Simulation summary

r²SCAN predicts that strontium peroxide (SrO$_2$) (space group Pnma, no. 62) (+1.6% (001) biaxial strain, out-of-plane dimension fixed) has a calculated direct band gap of 3.251 eV. PET-OMAD-S (machine-learned potential) gives AuZnInSe3 (space group Cm) (P1 order with 57% unlike pairs) a V/N of 25 Å³/atom. PBEsol gives InFe$_2$Si (space group P4/mmm, no. 123) a wavenumber of the lowest-lying optical phonon at the Brillouin zone centre (negative if imaginary) of 125.0 cm-1. LDA gives SnPb$_2$I$_6$ (space group R$\bar{3}$m, no. 166) a calculated E$_g$ of 2.0 eV. r²SCAN+D3(BJ) predicts that TiRh2Al5 (space group Cm) (-1.6% uniaxial strain along [001]) has a V/N of 14 Å³/atom. EAM (force field) gives PdAg$_3$Co$_{12}$ (space group P$\bar{6}$m2, no. 187) a bulk modulus B of 162 GPa. optB88-vdW gives BaSe2Mo2O11 (space group Cmc21) (+2.25% biaxial strain in the (010) plane, other dimensions held) (remark: doubtful) an orientationally averaged effective hole mass (harmonic average) of 6.252 m0. MGGAC gives AlRu$_3$YSb (space group P$\bar{6}$m2, no. 187) a net magnetization of 0.2 μ_B/atom. PBEsol gives K3FeO4 (space group I4/mmm) a net magnetization of 0.6 μ_B/atom. LDA predicts that Ta$_4$BaC$_6$ (space group P4/mmm, no. 123) (+1% strain applied along the [110] axis) has a density of electronic states g(E) within roughly 0.4 eV on either side of the Fermi level of 0.534 states/eV per atom. vdW-DF-cx predicts that Al$_2$CoIr$_2$FeMn$_2$ (space group P$\bar{4}$m2, no. 115) (remark: doubtful: it includes the strain energy of another functional's geometry) has a formation energy of -0.4 eV atom⁻¹. rev-vdW-DF2 gives ZrHf$_4$Se$_8$Te$_2$ (space group P3m1, no. 156) (at 6 GPa) a V/N of 23 Å³/atom. MACE-MPA-0 (machine-learned potential) predicts that NbSe2 (space group P63mc) (remark: doubtful: it includes the strain energy of another functional's geometry) has a formation energy of -0.9 eV atom⁻¹. MACE-MPA-0 (machine-learned potential) predicts that PdMn$_2$Ti$_3$ (space group P4/mmm, no. 123) has a formation energy of -0.5 eV atom⁻¹. PBEsol gives Zn$_3$MgO$_4$ (space group Pm, no. 6) (+1.5% strain applied along the [001] axis) a wavenumber of the lowest-lying optical phonon at the Brillouin zone centre (negative if imaginary) of 87.73 cm-1. SOGGA gives Al$_9$CoRuMo (space group R3, no. 146) a density of electronic states g(E) within roughly 0.4 eV on either side of the Fermi level of 0.383 states/eV per atom, a spin polarization ratio near the Fermi energy of -34.83 % and a largest local spin magnetic moment μ$_{spin}$ of 0.953 μ_B.